| Formula | Symmetry | System | Method | Remark | Result | observed |
|---|---|---|---|---|---|---|
| tetragonal AgGaS2 | - | (110) facet, t_film = 8.2 Å | PBE0@PBE | - | calculated minimum direct band gap 3.693 eV | bulk AgGaS2 (I-42d): band gap 2.76 eV (298 K) |
| trigonal Al3PAs2 | P3m1, No. 156 | neutral P_Al center (next to 3 As and 1 P), biaxial ε_∥ = +1.2% in (0001) ({111} in cubic indices), 24 atoms/cell, μ_i from the pure elements | LDA | doubtful: it includes the strain energy of another functional's geometry | ΔE_f 2.46 eV | - |
| SiGe2C | P-4m2 | Ga substituting for Si, 1 in 8 | GFN1-xTB (tight binding) | - | electronic density of states near the Fermi level (within about 0.4 eV) 0.205 states/eV per atom | - |
| hexagonal ordered InSe0.5S0.5 | P63mc, No. 186 | - | r2SCAN | - | CBM effective mass 0.15 m₀ | - |
| rhombohedral Mg4Zn3O7 | R3m, No. 160 | Ga_Zn center (site 2 of 3), doped with 11.1% gallium | r2SCAN | - | calculated largest energy gap near the Fermi level 2.384 eV; calculated E_LUMO − E_HOMO 0.000 eV | - |
| rhombohedral Sn3S5Se | R3, No. 146 | atomically thin sheet, 3 layers thick | PBE+D3(BJ) | - | cleavage energy 0.35 J/m2 | - |
| cotunnite-type PbF2 | - | (010) facet, t_film = 9.6 Å | LAK | - | electron affinity χ 1.59 eV | - |
| orthorhombic Li2TiO3 | Immm, No. 71 | neutral Ti_Li center, 30-atom supercell | PBEsol | - | avg. 1NN radial relaxation around the defect (+ outward, − inward) -0.070 Å; largest displacement of a host atom 0.149 Å | - |